amorphous InGaZnO4 with a low mass density of 4.75 g cm⁻³, O atom (bonded to 1 In and 2 Ga at 1.81 to 2.26 Å), defect-free, quenched sample 1 by r2SCAN with semicore states (remark: such values missed their lab check; a learned potential made the glass) → ¹⁷O C_Q 5.40 MHz